[PBEsol] CoMnNbHf in F-43m, #216: elastic Debye temperature = 343.5 K
[HSE06] RbKAsOF5 in Imm2, #44: elastic Debye temperature = 197.9 K
[PBEsol] InIr2Zr in I4/mmm, #139: elastic Debye temperature = 331.7 K
[PET-OMat-S (machine-learned potential)] PbSi2Ge3 in C2221, #20: elastic Debye temperature = 295.9 K
[MACE-MPA-0 (machine-learned potential)] IrCo3Nb4 in Pm, #6: elastic Debye temperature = 303.3 K
[PBEsol] Cu2NiSi in I-4m2, #119: elastic Debye temperature = 400.4 K
[PET-OMAD-S (machine-learned potential)] WLaO4 in C2/c, #15: elastic Debye temperature = 281.1 K
[PBEsol] RhAuO2 in P63/mmc, #194: elastic Debye temperature = 308.4 K
[r²SCAN] ZnSiAsP in I212121: elastic Debye temperature = 441.2 K
[PBEsol] Ga5MnSc6 in Immm, #71: elastic Debye temperature = 390.1 K
[rigid-ion Morse (force field)] SrZn4O5 in C2/m: elastic Debye temperature = 476.6 K
[PBEsol] ordered Mg0.75Zn0.25S0.75Te0.25 in Pm, #6: elastic Debye temperature = 274.9 K, hole mass (harmonic mean over directions) = 0.376 m_e
[PET-OMAD-S (machine-learned potential)] In3Al2P4As in C2: elastic Debye temperature = 322.9 K
[HSE06] LaY3Ni4O10 in Pm: elastic Debye temperature = 470.9 K
[PET-OMat-S (machine-learned potential)] MgIn2S2Te2 in C2: elastic Debye temperature = 190.2 K
[PBEsol] CoIr2Zr in C2/m, #12: elastic Debye temperature = 410.5 K
[PBEsol] ordered Cs0.8K0.2H in R-3m, #166: elastic Debye temperature = 163.8 K
[r²SCAN] Ga5AlP2As4 in C2/m, #12: elastic Debye temperature = 292.0 K
[PBEsol] YZrSe3 in P21/m: elastic Debye temperature = 294.0 K
[PET-MAD-S 1.6 (machine-learned potential)] ordered Hf1.5Zr0.5Se3 in R-3, #148: elastic Debye temperature = 281.1 K
[PBEsol] La4BBrCl4 in C2/m, #12: elastic Debye temperature = 162.8 K
[PBEsol] Al2ZnSe2S2 in P-42m, #111: elastic Debye temperature = 333.2 K
[MACE-MPA-0 (machine-learned potential)] Co3ReCu2Si3 in Amm2, #38 (remark: doubtful: it relaxed to a cell whose proportions differ from the given one's by over 8%): elastic Debye temperature = 366.1 K
[PET-MAD-S 1.6 (machine-learned potential)] PdSnTe4 in P21/c: elastic Debye temperature = 131.5 K
[HSE06] Y2ScAg3S6 in P31m: elastic Debye temperature = 255.7 K
[r²SCAN] SnSr2BaO in P4/mmm, #123: elastic Debye temperature = 277.8 K
[PBEsol] TiRhPtAu in I-4m2: elastic Debye temperature = 329.6 K
[r²SCAN] IrZrSi in Pnma, #62: elastic Debye temperature = 438.7 K
[PBEsol] HfZr2N3 in P21/m: elastic Debye temperature = 595.6 K
[MACE-MPA-0 (machine-learned potential)] Cu4In3Bi in Pmm2: elastic Debye temperature = 175.4 K
[SevenNet-0 (machine-learned potential)] Sm6O6TeS2 in P-31m: elastic Debye temperature = 323.5 K
[PBEsol] ZrTiFe2 in P4/mmm: elastic Debye temperature = 435.1 K